Computed values

crystal, space group, case, theory, result
(100)-oriented RbAgO2 surface, "C2/c, #15", 9.8 Å film, r2SCAN+D3(BJ), calculated band-gap energy 0.71 eV
Pd5CuAs, "P4/mmm, #123", -, DFT-r2SCAN, "near-Fermi-level density of states (DOS, window half-width ≈ 0.4 eV) 0.561 states/eV per atom"